Computed values

| Crystal | Symmetry | Case | Functional | Remark | net magnetic moment of the simulation cell (spin only) [Bohr magnetons] | Largest atomic spin magnetic moment [Bohr magnetons] |
|---|---|---|---|---|---|---|
| AlInS3 | R-3, rhombohedral | Sn-on-Al substitution (Sn_Al), 1 out of 6 | r2SCAN meta-GGA | doubtful: the moment doesn't fit the electron count, so bands are partly filled on this k-mesh | 0.875 | 0.196 |